Computed values

monoclinic La3AsP (C2/m) / HSE06 / electronic DOS in a window of about ±0.4 eV centered on the Fermi energy 0.561 states/eV per atom / mixing energy relative to La3P2 and La3As2 in the P-3m1 structure 2.957 meV atom⁻¹
triclinic Au6ZnCu2 (P-1) / HSE06 / electronic DOS in a window of about ±0.4 eV centered on the Fermi energy 0.239 states/eV per atom
monoclinic ordered Ta0.5Nb0.5Co5 (C2/m) / SCAN+rVV10 / electronic DOS in a window of about ±0.4 eV centered on the Fermi energy 0.622 states/eV per atom / spin polarisation in the vicinity of the Fermi level -41.00 % / maximum spin magnetic moment on a single atom 1.700 μ_B
cubic HfIn3N4 (Pm-3m) / r2SCAN+SOC / electronic DOS in a window of about ±0.4 eV centered on the Fermi energy 0.252 states/eV per atom
monoclinic Y4Zr2C5N (Cm) / BEEF-vdW / electronic DOS in a window of about ±0.4 eV centered on the Fermi energy 0.541 states/eV per atom / mixing energy relative to Y2ZrN3 and Y2ZrC3 in the P-3m1 structure 2.539 meV atom⁻¹
monoclinic NiPt2Au9 (C2/m), -1.5% biaxial strain in the (001) plane / PBEsol / electronic DOS in a window of about ±0.4 eV centered on the Fermi energy 0.519 states/eV per atom / E(ε) − E(0) 5.455 meV atom⁻¹ / direction-averaged in-plane stress σ_ip (positive for tension) -3.940 GPa
orthorhombic Mg2CdSc6Hg3 (Cmmm), on the lattice of Mg2CdSc6Zn3 / r2SCAN+SOC / electronic DOS in a window of about ±0.4 eV centered on the Fermi energy 0.865 states/eV per atom
monoclinic La2YLuPSbBi2 (Pm) / r2SCAN+SOC / electronic DOS in a window of about ±0.4 eV centered on the Fermi energy 0.190 states/eV per atom / mixing energy relative to La2Y2PSbBi2 and La2Lu2PSbBi2 in the P2/m structure -1.356 meV atom⁻¹
tetragonal V2Rh2ZnIn (P4mm) / WC (remark: doubtful) / electronic DOS in a window of about ±0.4 eV centered on the Fermi energy 0.859 states/eV per atom
SrZn5 (P6/mmm) / AM05 / electronic DOS in a window of about ±0.4 eV centered on the Fermi energy 0.360 states/eV per atom
trigonal TaNb5S6 (P-31m), +1% biaxial strain in the (0001) plane / TM / electronic DOS in a window of about ±0.4 eV centered on the Fermi energy 0.612 states/eV per atom / E(ε) − E(0) 2.509 meV atom⁻¹ / direction-averaged in-plane stress σ_ip (positive for tension) 2.897 GPa
hexagonal ZrNbN2 (P-6), on the lattice of ZrWN2 / PBEsol / electronic DOS in a window of about ±0.4 eV centered on the Fermi energy 0.410 states/eV per atom
monoclinic HfMoS4 (C2/c) / rVV10 / electronic DOS in a window of about ±0.4 eV centered on the Fermi energy 0.510 states/eV per atom
tetragonal Au2InSnBiSb (P-4m2) / OFR2 / electronic DOS in a window of about ±0.4 eV centered on the Fermi energy 0.429 states/eV per atom / mixing energy relative to Au2InSn2Sb and Au2InBi2Sb in the P-4m2 structure -5.090 meV atom⁻¹
monoclinic YZrN2 (C2/m) / r2SCAN / electronic DOS in a window of about ±0.4 eV centered on the Fermi energy 0.242 states/eV per atom / maximum phonon frequency at Γ (simulation cell) 541.9 1/cm
monoclinic La2Pd4Pt3AuAg2 (Pm) / HSE06 / electronic DOS in a window of about ±0.4 eV centered on the Fermi energy 0.499 states/eV per atom / mixing energy relative to LaPd2Pt2Ag and LaPd2Au2Ag in the Imm2 structure 2.660 meV atom⁻¹
NiPtAs4 (P21/c) / r2SCAN / electronic DOS in a window of about ±0.4 eV centered on the Fermi energy 0.171 states/eV per atom / mixing energy relative to PtAs2 and NiAs2 in the Pa-3 structure 14.59 meV atom⁻¹
Ta3AlC2 MAX phase / r2SCAN / electronic DOS in a window of about ±0.4 eV centered on the Fermi energy 0.170 states/eV per atom
Ta3NbCr8 (P-4m2) / r2SCAN / electronic DOS in a window of about ±0.4 eV centered on the Fermi energy 0.969 states/eV per atom
hexagonal ordered SrAg3Al1.5Ga0.5 (P-6m2) / r2SCAN (remark: doubtful) / electronic DOS in a window of about ±0.4 eV centered on the Fermi energy 0.408 states/eV per atom
L10 MnPd (P4/mmm) / HSE12s / electronic DOS in a window of about ±0.4 eV centered on the Fermi energy 0.298 states/eV per atom / maximum spin magnetic moment on a single atom 4.653 μ_B; vs expt.: MnPd (CuAuI type, P4/mmm): ordered moment 4.4 μB (for Mn, 298 K, neutron diffraction)
orthorhombic Mg3Y6Cu2Ni (Cmmm) / r2SCAN / electronic DOS in a window of about ±0.4 eV centered on the Fermi energy 0.703 states/eV per atom / maximum phonon frequency at Γ (simulation cell) 222.3 1/cm / mixing energy relative to MgY2Cu and MgY2Ni in the P4/mmm structure -4.131 meV atom⁻¹
hexagonal ZrAuGa (P-6m2) / rev-vdW-DF2 / electronic DOS in a window of about ±0.4 eV centered on the Fermi energy 0.425 states/eV per atom
hexagonal BaAuAs (P-6m2) / r2SCAN / electronic DOS in a window of about ±0.4 eV centered on the Fermi energy 0.190 states/eV per atom
monoclinic ordered Hf0.5Zr0.5Se0.75S0.5Te0.75 (Pm) / rVV10 / electronic DOS in a window of about ±0.4 eV centered on the Fermi energy 0.216 states/eV per atom / maximum phonon frequency at Γ (simulation cell) 293.1 1/cm
tetragonal Fe3AlSi2 (P4/mmm) / mBEEF / electronic DOS in a window of about ±0.4 eV centered on the Fermi energy 0.473 states/eV per atom
tetragonal Pt8Ag (I4/mmm) / PBEsol / electronic DOS in a window of about ±0.4 eV centered on the Fermi energy 1.399 states/eV per atom
HfZrPtTe4S2 (Cm) / HSE06 / electronic DOS in a window of about ±0.4 eV centered on the Fermi energy 0.230 states/eV per atom
ZrMoSn2S8 (C2/m) / r2SCAN / electronic DOS in a window of about ±0.4 eV centered on the Fermi energy 0.432 states/eV per atom
orthorhombic Mg3La3Cu2AuZn3 (Imm2) / LDA / electronic DOS in a window of about ±0.4 eV centered on the Fermi energy 0.562 states/eV per atom
B2 PdAl (Pm-3m) / MS-PBEl / electronic DOS in a window of about ±0.4 eV centered on the Fermi energy 0.308 states/eV per atom
monoclinic AsSe (arsenic monoselenide) (C2/m), on the lattice of AuSe / rVV10 / electronic DOS in a window of about ±0.4 eV centered on the Fermi energy 0.584 states/eV per atom / maximum phonon frequency at Γ (simulation cell) 137.1 1/cm